Calculated properties

When P adlayer on the Al-terminated Ni2Al3(10-11) surface (supercell area of 1.21 nm²) is calculated with optB88-vdW//rev-vdW-DF2 (remark: not checked against measurements), the mean formation energy per adsorbate (0.8 per nm², against PH3(g) and H2(g)) is -2.07 eV, the mean formation energy per adsorbate (2.5 per nm², against PH3(g) and H2(g)) is -2.04 eV, the mean formation energy per adsorbate (4.1 per nm², against PH3(g) and H2(g)) is -1.98 eV, the mean formation energy per adsorbate (5.0 per nm², against PH3(g) and H2(g)) is -1.68 eV, the mean formation energy per adsorbate (6.6 per nm², against PH3(g) and H2(g)) is -1.25 eV and the mean formation energy per adsorbate (8.3 per nm², against PH3(g) and H2(g)) is -1.02 eV.
When an adlayer of atomic N on Al/Cu-terminated θ-CuAl2(101) (1.41 nm² cell) is calculated with rev-vdW-DF2 (remark: not checked against measurements; the surface itself rearranges; at best metastable in rev-vdW-DF2; lies above a mixture of thinner and denser layers in rev-vdW-DF2), the mean formation energy per adsorbate (2.1 per nm², against N2(g)) is -1.13 eV.